| crystal | case | functional | remark | result |
|---|---|---|---|---|
| F-43m InAs containing 2.8×10²⁰ cm⁻³ of Sb_As defects (1.56% of As sites) | periodic array of neutral dopants, at the undoped r2SCAN+rVV10 lattice, no spin-orbit coupling | TASK on r2SCAN geometries | not checked against measurements | doped-to-undoped conduction band velocity ratio at the filling level for one electron per dopant, corrected for supercell band folding 1; Bloch spectral weight of the unfolded CB where E_F would lie if each dopant donated one electron 99 %; proportion of conduction-band wavefunction weight on Sb sites at E_F assuming one electron per dopant 0.5 %; projected weight of the undoped conduction band on the atom to be replaced, at the level one electron per dopant would reach 0.7 % |
| In2O3 (Ia-3) with I on 2.08% of the O sites (9.5×10²⁰ cm⁻³) | periodic array of neutral dopants, at the undoped r2SCAN lattice, no spin-orbit coupling | LAK on r2SCAN geometries | not checked against measurements | folding-corrected band slope dE/dk at the Fermi surface relative to the undoped band's 0.99; unfolded spectral weight at the Fermi wave vector k_F 94 %; I contribution to the band at the Fermi level 1.5 %; fraction of the band on the replaced host atom prior to doping, at the Fermi surface 0.9 % |
| cubic SrTiO3 (Pm-3m) with Si/(Si+Ti) = 3.7% (6.2×10²⁰ cm⁻³) | periodic array of neutral dopants, at the undoped r2SCAN lattice, no spin-orbit coupling | LAK on r2SCAN geometries | not checked against measurements | doped-to-undoped conduction band velocity ratio at the filling level for one electron per dopant, corrected for supercell band folding 0.99; Bloch spectral weight of the unfolded CB where E_F would lie if each dopant donated one electron 92 %; proportion of conduction-band wavefunction weight on Si sites at E_F assuming one electron per dopant 0.0 %; projected weight of the undoped conduction band on the atom to be replaced, at the level one electron per dopant would reach 3.6 % |
| 2H-WS2 (P63/mmc) with V on 3.12% of the W sites (5.7×10²⁰ cm⁻³) | bulk layered crystal, periodic array of neutral dopants, at the undoped r2SCAN+rVV10 lattice, no spin-orbit coupling | LAK on r2SCAN+rVV10 geometries | not checked against measurements | folding-corrected band slope dE/dk at the Fermi surface relative to the undoped band's 0.97; unfolded spectral weight at the Fermi wave vector k_F 83 %; V contribution to the band at the Fermi level 11 %; fraction of the band on the replaced host atom prior to doping, at the Fermi surface 2.1 % |